[r2SCAN+rVV10 with HSE06 band edges] P63/mcm Ti5Si3(10-10) on F-43m SiC(110) (remark: this method failed a lab check: a barrier's change between two metals on one substrate): electron barrier = 0.639 eV, hole barrier = 1.58 eV [experiment: Ti5Si3 on SiC (α): Schottky barrier for electrons 0.9 eV (n-type, polycrystalline silicide contact)]
[r2SCAN+rVV10 with HSE06 band edges] cubic TiN (100)/cubic K₂PtCl₆ (100) (remark: this method failed a lab check: a barrier's change between two metals on one substrate): electron barrier = 0.439 eV, hole barrier = 2.49 eV
[r2SCAN+rVV10 with HSE06 band edges] Ir (100)/WS₂ monolayer (remark: this method failed a lab check: a barrier's change between two contacts, against spectra): electron barrier = 0.935 eV, hole barrier = 1.13 eV
[r2SCAN+rVV10 with HSE06 band edges] tetragonal CuAl₂ (101)/cubic RbAu (110) (remark: this method failed a lab check: a barrier's change between two metals on one substrate): electron barrier = -0.276 eV, hole barrier = 0.456 eV
[r2SCAN+rVV10 with HSE06 band edges] hexagonal Ta₂AlC (0001)/rhombohedral CaCN₂ (011̄2), fit 2 (remark: this method failed a lab check: a barrier's change between two metals on one substrate): electron barrier = 2.53 eV, hole barrier = 2.32 eV
[r2SCAN with HSE06 band edges] CaSi on top of CdTe (001) (remark: this method failed a lab check: a barrier's change between two contacts on one III–V crystal; this method failed a lab check: a barrier's change between two nitrides or other such compounds on Si or Ge): electron barrier = 0.00309 eV, hole barrier = 1.24 eV
[r2SCAN+rVV10 with HSE06 band edges] P63/mmc Tm(0001) on P-4m2 InGaAs2(100) [zincblende (110)] (remark: this method failed a lab check: a barrier's change between two metals on one substrate; 4f levels left out): electron barrier = -0.326 eV, hole barrier = 0.885 eV
[r2SCAN+rVV10 with HSE06 band edges] cubic Ag (111)/cubic GaP (111)B (remark: this method failed a lab check: a barrier's change between two metals on one substrate): electron barrier = 1.44 eV, hole barrier = 0.768 eV [experiment: Ag on GaP: Schottky barrier for electrons 1.2 eV (300 K, n-type, chemically etched surface, photoresponse)]
[r2SCAN+rVV10 with HSE06 band edges] cubic V₃Sn (111)/rhombohedral RbNdO₂ (0001) (remark: this method failed a lab check: a barrier's change between two metals on one substrate; 4f levels left out): electron barrier = 4.05 eV, hole barrier = 0.739 eV
[r2SCAN+rVV10 with HSE06 band edges] hexagonal TiB₂ (101̄2)/orthorhombic Na₂PtO₂ (001) (remark: this method failed a lab check: a barrier's change between two metals on one substrate): electron barrier = 0.661 eV, hole barrier = 2.53 eV
[r2SCAN+rVV10 with HSE06 band edges] Fm-3m Al(111) on P-3m1 CaMg2Sb2(0001) (remark: this method failed a lab check: a barrier's change between two metals on one substrate): electron barrier = 0.848 eV, hole barrier = 0.326 eV
[r2SCAN+rVV10 with HSE06 band edges] cubic Au (111)/rhombohedral MgCN₂ (112̄0), fit 2 (remark: this method failed a lab check: a barrier's change between two metals on one substrate): electron barrier = 3.25 eV, hole barrier = 1.78 eV